Formula	Symmetry	System	Functional	Remark	Result
Al$_{3}$Cu$_{2}$Sr	P6/mmm	-	DFT-PBEsol	-	resistivity–mean free path product in the basal plane 14.69 10⁻¹⁶ Ω m²; ρλ along the c-axis 14.92 10⁻¹⁶ Ω m²; Poisson's ratio (Voigt–Reuss–Hill average) 0.215; polycrystalline P-wave velocity 5.890 km s⁻¹; isotropic aggregate V$_{S}$ 3.550 km s⁻¹; Debye temperature from elastic constants 449.1 K
CrRbF$_{6}$	R-3	-3.6% (0001) biaxial strain, out-of-plane dimension fixed	hybrid DFT (HSE06)	-	magnetic moment 0.12 μB/atom
SnPb$_{2}$SSe$_{2}$	P-3m1	-	optB86b-vdW	doubtful: the gap is so narrow that the bands may be crossed or inverted	calculated energy gap 0.02 eV
WCr$_{3}$Si$_{8}$	C222	-	DFT-PBEsol	doubtful: the cell and its end members may not have kept one structure	alloy formation enthalpy from the Fddd parent compounds CrSi$_{2}$ and WSi$_{2}$ 16.20 meV/atom
SnZnP$_{2}$	P-4m2	-	DFT (LDA)	-	V/N 21.6 Å^3/atom
ZnCu$_{2}$Hf$_{3}$	P4/mmm	-	AM05	-	magnetic moment 0.10 μB/atom
Zn$_{2}$ScGe	P4/mmm	-	DFT (LDA)	-	V/N 15.3 Å^3/atom
BaBr3	P-1	-	DFT (r2SCAN)	-	V/N 40.6 Å^3/atom